Computed values

low-density amorphous InGaZnO4 (5.24 g/cm³), O atom (neighbours Ga at 1.81 Å (which has 4 O), Zn at 1.86 Å (4 O), In at 2.07 Å (6 O)), quenched structure 1, no defects, broadening of 1 eV, energy axis shifted so the ZnO peak matches experiment | r²SCAN with a full core hole (remark: not checked against measurements; a learned potential made the glass) | X-ray absorption cross-section σ at O K-edge peak 1 of 2 1.29 Mb | O K-edge XAS intensity at the top of peak 2 of 2 (as a cross section) 0.73 Mb